Calculated properties

2H-WSe2 (P63/mmc) with N on 2.08% of the Se sites (6.7×10²⁰ cm⁻³), bulk layered crystal, periodic array of neutral dopants, at the undoped r2SCAN+rVV10 lattice
functional: r²SCAN+rVV10
remark: not checked against measurements
mean lattice strain Δa/a on cell relaxation: -0.192 %
lattice strain parallel to c on releasing the cell constraint: -0.193 %
relative change in lattice parameter perpendicular to c at zero stress: -0.191 %
doping-induced linear strain coefficient β (ε = βN): -2.85 Å^3
theoretical energy gap change attributable purely to doping-induced lattice strain: -0.007 eV

P6_3mc ZnO with a substitutional Al_Zn concentration of 8.8×10²⁰ cm⁻³ (2.08% of Zn sites), periodic array of neutral dopants, at the undoped r2SCAN lattice
functional: r2SCAN
remark: not checked against measurements
mean lattice strain Δa/a on cell relaxation: -0.016 %
lattice strain parallel to c on releasing the cell constraint: 0.065 %
relative change in lattice parameter perpendicular to c at zero stress: -0.057 %
doping-induced linear strain coefficient β (ε = βN): -0.18 Å^3
theoretical energy gap change attributable purely to doping-induced lattice strain: -0.001 eV

InGaZnO4 (R3m) with Al on 11.1% of the Ga sites (1.4×10²¹ cm⁻³), crystal with Ga and Zn in separate layers, periodic array of neutral dopants, at the undoped r2SCAN lattice
functional: r2SCAN
remark: not checked against measurements
mean lattice strain Δa/a on cell relaxation: -0.164 %
lattice strain parallel to c on releasing the cell constraint: -0.074 %
relative change in lattice parameter perpendicular to c at zero stress: -0.210 %
doping-induced linear strain coefficient β (ε = βN): -1.21 Å^3
theoretical energy gap change attributable purely to doping-induced lattice strain: 0.017 eV

3C-SiC (F-43m) with Ga on 6.25% of the C sites (3.0×10²¹ cm⁻³), periodic array of neutral dopants, at the undoped r2SCAN lattice
functional: r2SCAN
remark: not checked against measurements
mean lattice strain Δa/a on cell relaxation: 1.694 %
doping-induced linear strain coefficient β (ε = βN): 5.60 Å^3
theoretical energy gap change attributable purely to doping-induced lattice strain: 0.033 eV

2H-MoSe2 (P63/mmc) with N on 2.08% of the Se sites (6.7×10²⁰ cm⁻³), bulk layered crystal, periodic array of neutral dopants, at the undoped r2SCAN+rVV10 lattice
functional: r²SCAN+rVV10
remark: not checked against measurements
mean lattice strain Δa/a on cell relaxation: -0.195 %
lattice strain parallel to c on releasing the cell constraint: -0.154 %
relative change in lattice parameter perpendicular to c at zero stress: -0.216 %
doping-induced linear strain coefficient β (ε = βN): -2.91 Å^3
theoretical energy gap change attributable purely to doping-induced lattice strain: -0.004 eV

InAs (F-43m) with C on 1.56% of the In sites (2.8×10²⁰ cm⁻³), periodic array of neutral dopants, at the undoped r2SCAN+rVV10 lattice
functional: r2SCAN
remark: not checked against measurements
mean lattice strain Δa/a on cell relaxation: -0.293 %
doping-induced linear strain coefficient β (ε = βN): -10.56 Å^3
theoretical energy gap change attributable purely to doping-induced lattice strain: 0.048 eV

Se-doped ZnO (P63mc, 2.78% of O sites substituted, 1.2×10²¹ cm⁻³), periodic array of neutral dopants, at the undoped r2SCAN lattice
functional: r2SCAN
remark: not checked against measurements
mean lattice strain Δa/a on cell relaxation: 0.609 %
lattice strain parallel to c on releasing the cell constraint: 0.640 %
relative change in lattice parameter perpendicular to c at zero stress: 0.594 %
doping-induced linear strain coefficient β (ε = βN): 5.18 Å^3
theoretical energy gap change attributable purely to doping-induced lattice strain: -0.028 eV

InAs (F-43m) with C on 3.7% of the In sites (6.6×10²⁰ cm⁻³), periodic array of neutral dopants, at the undoped r2SCAN+rVV10 lattice
functional: r2SCAN
remark: not checked against measurements
mean lattice strain Δa/a on cell relaxation: -0.697 %
doping-induced linear strain coefficient β (ε = βN): -10.59 Å^3
theoretical energy gap change attributable purely to doping-induced lattice strain: 0.115 eV